Computed values

| Compound | Space group | Method | Remark | Energy of mixing from AlB3P2As2 and AlB3N2As2 in the Cmm2 structure [meV/atom] |
|---|---|---|---|---|
| AlB$_3$PNAs$_2$ | Cm, No. 8 | PBEsol | doubtful: the cell and its end members may not have kept one structure | 86.29 |